DFT results

bilayer of α-In2Se3-type In2S3 (fourfold side up) on α-In2Se3-type In2S3 (fourfold side down) sliding from AbBcA BcAaB to AbBcA CaBbC stacking, anion positions in capital letters, lowest atomic plane first; optB86b-vdW (remark: not checked against measurements); peak interlayer shear stress (out of AbBcA BcAaB stacking) 411 MPa
a parallel bilayer of CdI2-type ZnCl2 on GaS sliding from AbbA BcA to AbbA CaB stacking, sites lettered from the bottom, anions in capitals, strained to a common lattice; LDA (remark: not checked against measurements); peak interlayer shear stress (out of AbbA BcA stacking) 242 MPa
an antiparallel bilayer of SnS2 sliding from AbC AcB to AbC BaC stacking, under a vertical pressure of 2 GPa, sites lettered from the bottom, anions in capitals; optB86b-vdW (remark: not checked against measurements); maximum lateral force per unit area during interlayer sliding 784 MPa
van der Waals heterobilayer of HfS₂ on GaS, antiparallel, sliding AbbA BaC → AbbA CbA, stacking sequence read from the bottom up, capital letters denote anions, lattice-matched by strain; optB86b-vdW (remark: not checked against measurements); peak interlayer shear stress (out of AbbA CbA stacking) 408 MPa